DFT results

HSEsol run on SbAsP6 (space group R3) finished: calculated energy gap = 1.27 eV
r²SCAN run on ordered Y3GeTe1.5Se0.5 (space group C2) finished: calculated energy gap = 0.00 eV
N12 run on ScPtCu (space group Cmcm) finished: calculated energy gap = 0.00 eV
DFT-LDA run on MgZnAsI (space group R-3m) finished: calculated energy gap = 0.75 eV
optB88-vdW run on Mo3Al2 (space group P4/mbm) finished: calculated energy gap = 0.00 eV
B1WC run on ordered GaP0.5Sb0.5 (space group Pmn21) finished: calculated energy gap = 0.73 eV
r²SCAN-L run on AgCu6In (space group P-6m2) finished: calculated energy gap = 0.00 eV
DFT-LDA run on HF (space group Cmc21), 1 GPa (remark: doubtful) finished: calculated energy gap = 8.12 eV
GGA-PBEsol run on WO3 (space group P4/nmm) finished: calculated energy gap = 0.56 eV [measured: WO3 (P21/c): band gap 2.7 eV (indirect)]
HSE run on chalcopyrite ZnSnAs2 (space group I-42d) finished: calculated energy gap = 0.66 eV [measured: band gap 0.73 eV (chalcopyrite, at Γ)]
HSE run on SrAg2SiS4 (space group I222) finished: calculated energy gap = 1.73 eV [measured: SrAg2SiS4 (tetragonal, I-42m): band gap 2.08 eV]
WC run on YRhPdZn (space group F-43m) finished: calculated energy gap = 0.00 eV